DFT results

formula & case & theory & remark & charge state stable throughout the band gap of Si0.75Ge0.25 [e] \\
\hline
Si dangling bond (backed by two O and one Si) with added CH3 near the interface of SiO2 on Si0.75Ge0.25(110) strained to Si & depth in a-SiO2 = 1.4 Å, relative to interface 1 & r²SCAN & one site in one model; shallow levels aren't counted; a lower structure may be missing & 0.00 \\